DFT results

* P-site vacancy close to the Al₂O₃/InP(001) interface (In-terminated substrate), 1.9 Å into the InP from interface 2, the lower cation-terminated (001) face of InP against Al2O3, at a site bonded to 4 In: HISS (remark: one site in one model; one charge is only metastable; the defect moves or rebonds away from this site; includes a wider rearrangement of the stack; the same calculation in HSE06 missed its lab check) +1/0 trap level above the InP valence band edge 1.93 eV